crystal	symmetry	method	remark	result
hexagonal PrAuSn	P63mc	r2SCAN with spin–orbit coupling	The undoped crystal's own electrons and holes change the coefficient by 10 μV/K or more up to 10²⁰ per cm³ at 300 K, up to 10²⁰ at 600 K and up to 10²⁰ at 900 K, and the second set's often at heavier doping and lower temperature too. Those values, of which some even have their sign reversed, hang on the overlap, and on giving electrons and holes the same relaxation time. r2SCAN can close a real gap. In the DFT code and without spin-orbit coupling, HSE06 gives these bands no gap	intrinsic carrier concentration at 300 K 2.1e+20 cm^-3; intrinsic carrier concentration at 600 K 2.5e+20 cm^-3; intrinsic carrier concentration at 900 K 3.1e+20 cm^-3
Ga2Te3	Imm2	HSE06 with spin–orbit coupling	-	intrinsic carrier concentration at 600 K 1e+16 cm^-3; intrinsic carrier concentration at 900 K 4e+17 cm^-3
Pt2SeS3	C2/m	HSE06 with spin–orbit coupling	-	intrinsic carrier concentration at 900 K 4.5e+16 cm^-3
orthorhombic BrCl	Cmcm	r2SCAN with spin–orbit coupling	-	intrinsic carrier concentration at 900 K 4e+15 cm^-3
monoclinic Zr3Pd4As4	Pm	r2SCAN with spin–orbit coupling	The undoped crystal's own electrons and holes change the coefficient by 10 μV/K or more up to 10²⁰ per cm³ at 300 K, up to 10²¹ at 600 K and up to 10²¹ at 900 K, and the second set's often at heavier doping and lower temperature too. Those values, of which some even have their sign reversed, hang on the overlap, and on giving electrons and holes the same relaxation time. r2SCAN can close a real gap. HSE06 gives these bands no gap	intrinsic carrier concentration at 300 K 2.9e+20 cm^-3; intrinsic carrier concentration at 600 K 3.5e+20 cm^-3; intrinsic carrier concentration at 900 K 4.7e+20 cm^-3
rhombohedral Cd4TeSe3	R3m	r2SCAN with spin–orbit coupling	The undoped crystal's own electrons and holes change the coefficient by 10 μV/K or more up to 10¹⁹ per cm³ at 600 K and up to 10¹⁹ at 900 K, and the second set's often at heavier doping and lower temperature too. Those values, of which some even have their sign reversed, hang on the gap, and on giving electrons and holes the same relaxation time. r2SCAN usually makes a gap too narrow. HSE06 gives these bands a gap of 0.63 eV	intrinsic carrier concentration at 300 K 1.6e+16 cm^-3; intrinsic carrier concentration at 600 K 6.1e+17 cm^-3; intrinsic carrier concentration at 900 K 2.7e+18 cm^-3
TiRuIrGa	F-43m	r2SCAN with spin–orbit coupling	The undoped crystal's own electrons and holes change the coefficient by 10 μV/K or more up to 10¹⁹ per cm³ at 300 K, up to 10²⁰ at 600 K and up to 10²⁰ at 900 K, and the second set's often at heavier doping and lower temperature too. Those values hang on the gap, and on giving electrons and holes the same relaxation time. HSE06 gives these bands a gap of 0.52 eV	intrinsic carrier concentration at 300 K 1e+19 cm^-3; intrinsic carrier concentration at 600 K 4.7e+19 cm^-3; intrinsic carrier concentration at 900 K 1.1e+20 cm^-3
orthorhombic ThReB4	Cmmm	HSE06 with spin–orbit coupling	-	intrinsic carrier concentration at 300 K 1.6e+21 cm^-3; intrinsic carrier concentration at 600 K 1.6e+21 cm^-3; intrinsic carrier concentration at 900 K 1.7e+21 cm^-3
tetragonal NbV3O10	P-4m2	r2SCAN with spin–orbit coupling	-	intrinsic carrier concentration at 900 K 3.9e+16 cm^-3
orthorhombic Ca3SnF2	Cmcm	r2SCAN with spin–orbit coupling	The undoped crystal's own electrons and holes change the coefficient by 10 μV/K or more up to 10¹⁸ per cm³ at 900 K, and the second set's often at heavier doping and lower temperature too. Those values hang on the gap, and on giving electrons and holes the same relaxation time. r2SCAN usually makes a gap too narrow. HSE06 gives these bands a gap of 1.39 eV	intrinsic carrier concentration at 600 K 1.8e+15 cm^-3; intrinsic carrier concentration at 900 K 2.1e+17 cm^-3
orthorhombic Na2S5	Pnma	r2SCAN with spin–orbit coupling	-	intrinsic carrier concentration at 900 K 2.5e+15 cm^-3
tetragonal AgHg2InS4	I-42m	r2SCAN with spin–orbit coupling	The undoped crystal's own electrons and holes change the coefficient by 10 μV/K or more up to 10¹⁹ per cm³ at 600 K and up to 10²⁰ at 900 K, and the second set's often at heavier doping and lower temperature too. Those values, of which some even have their sign reversed, hang on the gap, and on giving electrons and holes the same relaxation time. r2SCAN usually makes a gap too narrow. HSE06 gives these bands a gap of 0.90 eV	intrinsic carrier concentration at 300 K 2.4e+16 cm^-3; intrinsic carrier concentration at 600 K 9.6e+17 cm^-3; intrinsic carrier concentration at 900 K 4.6e+18 cm^-3